Simulation summary

Crystal & Case & Method & Remark & Result \\
\hline
the reaction CH3C(C)CHC(CH)CH3* → CH3C(CH)CHC(C)CH2* + H* on Ru(10-15) & - & RPBE//rev-vdW-DF2 & not checked against measurements & reaction energy with each species adsorbed separately -0.63 eV \\
Mo(110) with 5.4×10¹⁴ cm⁻² Cl adsorbed on the terrace & etch step *MoOCl + *Cl → MoOCl2(g) (the Mo is an adatom, and takes Cl from the terrace), lateral cell area of 1.12 nm² & r2SCAN+rVV10 & not checked against measurements; the open-shell product is less sure & net reaction energy after product desorption 4.93 eV; ΔE$_{des}$ of the gaseous product 4.70 eV \\
cleavage of hydrogen from surface-bound SiH$_{3}$Cl, with SiH$_{2}$Cl and H both staying adsorbed, on CoSi$_{2}$(111) terminated by silicon & - & rev-vdW-DF2 & not checked against measurements & reaction energy with each species adsorbed separately -1.05 eV \\
cyclo[CCHCH(O)CHCH]_ad + O_ad → cyclo[CCCH(O)CHCH]_ad + OH_ad on the (211) surface of Ir & - & optB88-vdW//rev-vdW-DF2 & not checked against measurements & reaction energy with each species adsorbed separately 0.12 eV \\
the reaction CH3NHCCH2* → CH2CNHCH2* + H* on Co/Si-terminated CoSi(100) & - & optB88-vdW//rev-vdW-DF2 & not checked against measurements & reaction energy with each species adsorbed separately 0.42 eV \\
Si(100)-(2×1):F with one F on each dimer atom & etch step (*Si)2(*SiF)SiF + F2(g) → (*Si)(*SiF)SiF2 + *SiF (F2 breaking the Si-Si back bond), lateral cell area of 1.18 nm² & HSE06-D3(BJ)//r2SCAN+rVV10 & not checked against measurements & reaction energy from the separated reactants to the product -6.89 eV \\
amorphous Si$_{3}$N$_{4}$, surface groups: 4.3 NH$_{2}$/nm² + 4.3 NH/nm² & reaction N-H* + MoCp2H2 → N-MoH2(C5H5)* + CpH (MoCp2H2 = bis(cyclopentadienyl)dihydridomolybdenum) at a full inhibitor layer of acetylacetone (enol) (bound by Hacac + NH2* → C5H7O2* + NH3; 3.4 per nm²), less one molecule per cell,, lateral cell area: 1.16 nm² & rev-vdW-DF2//r2SCAN+rVV10 & not checked against measurements; its edge-sharing tetrahedra may be unusually reactive; one patch of a glass that a learned potential made; the slab has a lower form & reaction energy from the separated reactants to the adsorbed products 2.44 eV; reaction energy between isolated reactants and isolated products 1.97 eV \\
Mo native oxide, modeled as a-MoO$_{3}$ with 4.1 OH/nm² & reaction O-H* + butanal → O-(butanal·H)*, lateral cell area: 1.46 nm² & r2SCAN+rVV10 & not checked against measurements; one patch of a glass that a learned potential made & reaction energy to the adsorbed products relative to the separated reactants (annealed surface) -1.21 eV \\